DFT results

HSE06 (partly with r²SCAN force constants) + T-matrix and Boltzmann transport gives Ru on C's site in 4H-SiC (space group P63mc) (4H polytype, quasi-cubic (k) C site, neutral, 1e20 defects/cm³, averaged over directions) (remark: the same calculation in r2SCAN missed its lab check; from a small supercell, whose images affect the defect strongly; rough, as it relaxed to another structure than r2SCAN's; that move may be an artifact of one k-point) a phonon thermal conductivity at 200 K of 214 W/m-K, a phonon thermal conductivity at 400 K of 110 W/m-K and a phonon thermal conductivity at 600 K of 79.2 W/m-K.

r2SCAN meta-GGA gives an O atom (bonded to 4 In; 3.07 Å from the defect) at interstitial H (charge -1; as H on metal; nearest metals In at 1.9 Å, In at 2.0 Å, In at 2.2 Å, In at 3.2 Å and Zn at 3.3 Å) in indium zinc oxide (amorphous, 5 In per 1 Zn) (remark: not checked against measurements; a learned potential made the glass; usually not the lowest form at this charge; without the cell's charged background, about 0.2 eV higher per unit of positive charge; with the core hole its sign may differ) an initial-state O 1s core-level shift (CLS) from the mean O binding energy in the defect-free film of 0.53 eV and an O 1s BE shift (initial state only, same atom, defective minus pristine) of 0.11 eV.

rev-vdW-DF2 predicts that atomic H adlayer on Mo(111) (A = 1.2 nm²) has an average formation energy per adsorbate at a coverage of 17.5 nm⁻², relative to gas-phase H2 of -0.46 eV.

r²SCAN (VASP) gives As_Ga at the (111) intrinsic stacking fault in gallium(III) arsenide (GaAs) (space group F-43m) (charge state 0) a defect relaxation volume away from the fault, in the bulk-like region of 11.2 Å³.